DFT results

Within crystal optics for second-harmonic generation (r2SCAN+rVV10's bands, shifted to HSE06's gap), CsLiBe2I3BrCl2 (space group P1) (wavelength: 1064) is found to have a Poynting-vector walk-off ρ (optimal PM direction, λ = 1064 nm) of 1.8 °, a Δn at 1064 nm of 0.069 and a shortest phase-matched second-harmonic wavelength of 355 nm. PrPd2In (space group Fm-3m) was studied in r2SCAN+rVV10 (remark: 4f levels left out), where its computed electronic band gap equals 0.0 eV.